* Bi2Se2ICl (Pmn21): GGA-PBEsol (remark: doubtful: the cell and its end members may not have kept one structure) energy of mixing ΔE_mix (reference states: BiSeI and BiSeCl, both in space group Pnma) 10.33 meV/atom
* NaLi3Po4Se4S4 (C222, #21): PET-MAD-S 1.6 (machine-learned potential) atomic volume 24.1 Å3/atom
* NbCuAl (I4mm), (100) surface, 4.3 Å film: r²SCAN calculated energy band gap 0.00 eV
* Pt7Sn3 (C2/m, #12), (100) surface, 7.6 Å film: r²SCAN avg. NN distance rNN 2.738 angstrom, separation of the film's two opposite outermost atomic planes 5.945 angstrom, minimum interatomic distance 2.709 angstrom
* nickel(II) oxide (R-3m, #166), Re-for-Ni substitution, 1 in 14: GGA-PBEsol (remark: doubtful) maximum atom-resolved spin moment 1.403 Bohr magnetons
* Cs2SnCl6 (P-3m1), (10-10) surface, 6.2 Å film: GGA-PBEsol E_vac − E_CBM 3.40 eV
* Sr2FeRuO6 (Fm-3m, #225): PET-OMat-S (machine-learned potential) ΘD (elastic) 530.2 K
* Ag2SiTe3 (P2_1/c, #14), (010) surface, 3.6 Å film: optB88-vdW E_vac − E_CBM 3.85 eV
* ScPtGe (Pnma), (001) surface, 7.4 Å film: WC near-Fermi-level density of states (DOS, window half-width ≈ 0.2 eV) 0.544 states/eV per atom
* cerium disilicide (I4_1/amd, #141), (110) surface, 5.7 Å film: HSE06 calculated energy band gap 0.00 eV [measured: bulk CeSi2 (ThSi2 type, I41/amd): band gap = 0 eV (a metal, no gap)]
* ordered Hf0.5Zr0.5O2 (Pmn2_1, #31): HSE06 (remark: doubtful: it includes the strain energy of another functional's geometry) energy of mixing ΔE_mix (reference states: HfO2 and ZrO2, both in space group Pnma) 0.834 meV/atom
* Au3Ag3Al2 (P-62m, #189), (10-10) surface, 6.3 Å film: LDA near-Fermi-level density of states (DOS, window half-width ≈ 0.2 eV) 0.300 states/eV per atom
* Ba2Au2SnAs (P-6m2, #187), neutral Ba vacancy, 24-atom cell, from the pure elements: SevenNet-l3i5 (machine-learned potential) formation enthalpy 2.98 eV
* PbCdSn2Se4 (P2/m, #10), I-for-Se substitution (next to 1 Cd, 2 Pb and 3 Sn), 1 in 16: r²SCAN+SOC (remark: doubtful: it includes the strain energy of another functional's geometry) ΔE_sub 0.63 eV
* KLaZr2O6 (C2/m): r²SCAN a-axis length 11.88 angstrom, cell length b 5.753 angstrom, cell length c 6.049 angstrom, mass density 3.988 g cm⁻³, avg. NN distance rNN 2.108 angstrom, ∠(a, c) of the conventional cell 113.2 °
* Mg9Si5 (P63/m), Sb substituting for Si (site 1 of 3), 1 in 10: r²SCAN near-Fermi-level density of states (DOS, window half-width ≈ 0.4 eV) 0.154 states/eV per atom